DFT results

MgAgAs-type LuNiSb, neutral vacancy on the Ni sublattice, supercell size: 24 atoms / DFT (PBEsol) / mean outward displacement of first-shell atoms from the defect site: -0.037 Å / largest host-atom relaxation distance: 0.136 Å
ZnS (P42/mnm) / HSE06@PBE / calculated widest band gap in the vicinity of the Fermi level: 3.534 eV / calculated highest occupied to lowest unoccupied eigenvalue gap: 3.534 eV; vs observed: ZnS (phase not stated): band gap = 3.8 eV (298 K)
ordered W0.25Mo0.75S2 (Pmm2, #25), neutral vacancy on the Mo sublattice (site 3 of 3), supercell size: 24 atoms / DFT (PBE) (remark: doubtful: the moment doesn't fit the electron count, so bands are partly filled on this k-mesh) / calculated highest occupied to lowest unoccupied eigenvalue gap: 0.000 eV
CoRu (11-20) (R-3m, #166), 7.7 Å thick film / DFT (LDA) / net spin moment: 0.55 μB/atom
tetragonal rutile vanadium dioxide (100), 4.5 Å thick film / DFT (PBE) / net spin moment: 0.33 μB/atom
ordered ZnSe0.5S0.5 (11-20) (P3m1, #156), 9.7 Å thick film / DFT (r2SCAN) / mean nearest-neighbour distance: 2.333 Å / slab thickness between the outermost nuclei: 8.338 Å / min. internuclear distance: 2.234 Å
ordered PdGe0.5Si0.5 (Pmc21, #26) / PET-OMAD-S (machine-learned potential) / bulk modulus: 147 GPa
ordered Sc0.75Al0.25N (R-3m, #166) / r2SCAN+D3(BJ)-ATM / ΔE_f: -2.01 eV atom⁻¹